When interstitial O2 in a-InGaZnO4 (cooling rate 3 K/ps) (at a site beside a void where it rests at charge 0 as a triplet O2 molecule, with O bonded to no metal, and O bonded to no metal, Fermi level at the conduction band minimum, against O2 gas) is calculated with HISS (remark: a learned potential made the glass; not checked against measurements, and a related check on crystals missed; without dispersion; one site in one model), the charged-state formation energy (q = 0) is 1.08 eV.

When C2 on Ru(10-15) is calculated with r2SCAN+rVV10//rev-vdW-DF2 (remark: the same calculation in rev-vdW-DF2 missed its lab check), the energy of formation from CH4(g) and H2(g) is 2.09 eV.

We ran rev-vdW-DF2 on CHCHCHCH(C)O adsorbed on Mo(111) (remark: this method missed its lab check) and found that its ΔEf (vs. CH4(g), H2O(g), H2(g)) is 3.48 eV.

We ran RPBE//rev-vdW-DF2 on ring-C5 adsorbed on Rh(111) (ring-C5: a ring of bare carbon atoms) (remark: the same calculation in rev-vdW-DF2 missed its lab check) and found that its energy of formation from CH4(g) and H2(g) is 11.78 eV.